Computed values

According to Boltzmann equation in r2SCAN+rVV10, Ba2CeS4 (Pbam, orthorhombic) has an off-diagonal share of the lattice thermal conductivity at room temperature from r2SCAN Boltzmann transport of 3.16 %, an anisotropy factor κ_lat(max)/κ_lat(min) at room temperature from the BTE with the r2SCAN meta-GGA of 1.68, a smallest eigenvalue of the κL tensor at room temperature (r2SCAN-BTE) of 3.04 W/m·K, a mean fractional phonon linewidth at room temperature from r²SCAN Boltzmann transport calculations of 1.46 % and an average κL at room temperature (BTE, r2SCAN) of 3.77 W/m·K.
According to DFT-r2SCAN, the (11-23) face of ordered MgHf0.5Zr1.5N3 (P63/mmc, hexagonal) has a surface formation energy of 2.66 J m⁻².
According to TASK, ordered MgSe0.75S0.25 (P63/mmc, hexagonal) has a calculated Eg,dir^TASK − Eg,fund^TASK of 0.00 eV.
At the DFT-r2SCAN level, the (010) face of Pd5Al3 (Pbam, orthorhombic) shows a vacuum work function of 4.39 eV.
According to Boltzmann equation in PET-MAD, on a structure that the potential relaxed and DFT didn't, CuInGaPSe2 (Imm2, orthorhombic) (temperature: 300) has an off-diagonal fraction κOD/κL at room temperature (phonon Boltzmann transport, MLFF) of 1.01 %, a 4-phonon scattering normalised by total scattering for heat-transporting modes at room temperature (phonon Boltzmann equation, MLFF) of 16.2 %, a MFP below which phonons contribute 50% of κ_lat at room temperature (ML potential, BTE) of 165.7 nm, a phonon thermal conductivity along a at room temperature from the BTE with MLIP force constants of 8.81 W/m·K, a bb component of the lattice thermal conductivity tensor at room temperature (BTE with MLIP force constants) of 8.79 W/m·K and a κL,c(300 K) from MLIP + phonon BTE of 5.92 W/m·K.
At the strained cells' stresses (r2SCAN+rVV10) level, KAlSn5 (P1, triclinic) (temperature: 900, bands: hse06, carriers: holes, doping: 19) shows an input longitudinal modulus for the AMSET calculation of 70 GPa.
According to r2SCAN+U, Sr2TiVO6 (I4/mmm, tetragonal) has a net spin moment of 0.00 μB per atom.
At the DFT-r2SCAN level, the (001) face of SrLaNiO4 (I4mm, tetragonal) shows a surface formation energy of 0.90 J m⁻².